Calculated properties

In the lab, Cu2HgSnSe4 (I-42m) shows a band gap of 0.17 eV (tetragonal). When stannite Cu₂HgSnSe₄ [I4̄2m] is calculated with DFT-PBE, the computed Eg is 0.00 eV.
When AgH [P63mc] is calculated with DFT-PBE, the computed Eg is 0.85 eV.
When Ti₃HfCN₃ [Amm2] (biaxial ε∥ = +1.5%, (100) plane) is calculated with WC, the computed Eg is 0.00 eV.
As measured, BN (P63/mmc) has a band gap of 6.4 eV (hexagonal, approximate). When hexagonal BN is calculated with GW (G₀W₀@PBE), the computed Eg is 5.08 eV.
When MgCd₂S₃ [P3m1] is calculated with HSE06@PBE, the computed Eg is 2.41 eV.
Measurements on ZnO (P63mc) find a band gap of 3.2 eV (bulk). We ran GW (G₀W₀@PBEsol) on wurtzite ZnO and found that its computed Eg is 2.03 eV.
We ran DFT-PBEsol on KZnAs [P63/mmc] and found that its computed Eg is 0.38 eV.
When CoRu [P4/nmm] (constrained to the CoFe lattice) is calculated with DFT-PBE, the computed Eg is 0.00 eV.
We ran PBE0@PBE on Mg₃ZnSe₄ [C2/m] and found that its computed Eg is 2.40 eV.
Experimentally, unstrained MgBr2 (P-3m1) has a band gap of 8.2 eV. We ran DFT-PBEsol on CdI2-type MgBr₂ (biaxial ε∥ = -0.5%, (0001) plane) and found that its computed Eg is 4.30 eV.
We ran DFT (LDA) on InAuSb₂ [P4̄m2] and found that its computed Eg is 0.00 eV.
As measured, unstrained YB2 (P6/mmm) has a band gap of 0 eV (metallic, no gap). When AlB2-type YB₂ [P6/mmm] (under uniaxial strain of -1.5% in the [11̄00] direction) is calculated with DFT-PBE, the computed Eg is 0.00 eV.
When Ga₂InB₃Sb₆ [P3m1] is calculated with DFT (LDA), the computed Eg is 0.00 eV.
We ran HSE06@PBE on an isolated sheet of BiSbSe₃ and found that its computed Eg is 1.15 eV.
We ran HSE06@PBE on LuTaO₄ [P4̄m2] (at 4.5 gigapascals) and found that its computed Eg is 4.51 eV.
When AuIn₄ [C2/m] is calculated with SCAN, the computed Eg is 0.00 eV.
When Mg₃ZnO₄ [R3̄m] (+1% [0001] uniaxial strain, lateral dimensions fixed) is calculated with PBE+D3(BJ), the computed Eg is 3.23 eV.
Experimentally, unstrained LaLuO3 (perovskite, Pnma) has an optical gap of 5.6 eV. We ran DFT-PBE on LaLuO₃ [Pnma] (+3% [010] uniaxial strain, lateral dimensions fixed) and found that its computed Eg is 4.47 eV.
We ran GW (G₀W₀@PBE) on YScIn₂N₄ [Pmm2] and found that its computed Eg is 1.98 eV.
When BaSr₃Si₄N₈ [Cm] (biaxial ε∥ = -1.5%, (001) plane) is calculated with revPBE+D3(BJ), the computed Eg is 2.92 eV.
As measured, SiO2 (amorphous, fused silica) at ambient pressure has a band gap of 9.0 eV (298 K). When α-cristobalite SiO₂ (at 5 gigapascals) is calculated with DFT-PBEsol, the computed Eg is 5.68 eV.
We ran r²SCAN+rVV10 on HfTiSi [F-43m] and found that its computed Eg is 0.00 eV.
We ran DFT-HSE06 on rhombohedral perovskite BiAlO₃ (at 2.5 gigapascals) and found that its computed Eg is 3.99 eV.
As measured, Na3Sb (hexagonal, P63/mmc) has a band gap of 1.1 eV (n-type photocathode). We ran SCAN on Na3Sb [Pmm2] (+2.4% uniaxial strain along [010], other dimensions held) and found that its computed Eg is 0.00 eV.
We ran RPBE on GaAl₇N₈ [Cmmm] and found that its computed Eg is 3.52 eV.
We ran HSE06@PBE on Cd₃SeTe₂ [I4̄m2] (under uniaxial strain of -3.6% in the [100] direction) and found that its computed Eg is 1.13 eV.
When ScNbFe₄ [F4̄3m] is calculated with DFT-PBE, the computed Eg is 0.00 eV.
When Fe₂LuSi₂ [I4/mmm] is calculated with WC+SOC, the computed Eg is 0.00 eV.
In the lab, Mg3Sb2 (P-3m1) shows a band gap of 0.82 eV (hexagonal). We ran DFT (LDA) on Mg₃Sb₂ [P3̄m1] (remark: doubtful: the gap is so narrow that the bands may be crossed or inverted) and found that its computed Eg is 0.08 eV.
We ran DFT-PBE on SnGe₃O₈ [Pmmm] and found that its computed Eg is 0.72 eV.
When Hf₃ZrO₈ [Amm2] (under uniaxial strain of +1.6% in the [100] direction) is calculated with GW (G₀W₀@PBEsol), the computed Eg is 6.04 eV.
When a sheet of WSe2 (on the lattice of WS2) is calculated with DFT-PBEsol, the computed Eg is 1.44 eV.